LAK on r2SCAN geometries run on amorphous InGaZnO4 quenched at 3 K/ps, O atom (bonded to 1 Ga and 2 Zn; 2.69 Å from the defect) at an O vacancy holding two H (charge 0; as two H on metals; the missing O was bonded to 2 In, 1 Ga and 1 Zn; nearest metals Ga at 1.7 Å, Zn at 2.0 Å, In at 2.2 Å, In at 2.6 Å and Zn at 3.3 Å) (remark: such values missed their lab check; a learned potential made the glass) finished: oxygen-17 quadrupolar coupling C_Q = 5.47 MHz